DFT results

* InGe2NbO8 (I-4m2, tetragonal): v2-sregTM (remark: doubtful) hole conductivity effective mass (directional harmonic mean) 2.775 m0
* aluminum vanadium oxide (AlVO4) (F-43m, cubic): SCAN (remark: doubtful) hole conductivity effective mass (directional harmonic mean) 1.781 m0
* cesium potassium indium chloride (Cs2KInCl4) (P2/m, monoclinic): PBEsol (remark: doubtful) hole conductivity effective mass (directional harmonic mean) 1.265 m0
* CaTiIrIn (F-43m): N12 (remark: doubtful) hole conductivity effective mass (directional harmonic mean) 1.238 m0
* RbICl2 (R-3m, rhombohedral): LDA hole conductivity effective mass (directional harmonic mean) 1.041 m0, Voigt–Reuss–Hill shear modulus 7.99 GPa, polycrystalline Young's modulus (Hill) 21.03 GPa, C11 31.50 GPa, C12 15.48 GPa
* BaSrI2Br2 (Pmn21): rev-vdW-DF2 hole conductivity effective mass (directional harmonic mean) 0.862 m0
* KScGeBr3Cl3 (P1): MVS (remark: doubtful) hole conductivity effective mass (directional harmonic mean) 3.187 m0
* calcium gallium aluminum sulfide (CaGaAlS4) (Cmcm, orthorhombic): mTASK (remark: doubtful) hole conductivity effective mass (directional harmonic mean) 1.491 m0